Calculated properties

DFT (PBE) run on C2 Ta1 Ti1 (110) surface (P4/mmm), slab thickness = 10.9 Å finished: workfunction = 3.65 eV